Calculated properties

[r²SCAN] In5Sn [C2/m]: interband ε2 (3 eV) = 6.2, interband ε2 (5 eV) = 1.2
[r²SCAN] κ-Zr9Mo4P: interband ε2 (3 eV) = 19, interband ε2 (5 eV) = 11